DFT results

formula, functional, "d_min(Si–Mo), adsorbate Si to surface Mo [angstrom]", d_F–Si of the adsorbed species [angstrom]
SiF on Mo(110), rev-vdW-DF2, 2.45, 1.61